DFT results

1. GeO2 grown in a hydrogen ambient (10^−1 bar, 950 °C, anion share 1) with Al at a doping level of 10^15.2 cm⁻³ and given a post-growth anneal at 750 °C: VASP (PBEsol) (remark: hydrogen from H2 or its compound with the anion, whichever gives it the lower chemical potential) EF (T = 300 K) 0.263 eV, acceptor level measured from the valence-band edge 0.112 eV, dopant chemical potential relative to saturation -2.10 eV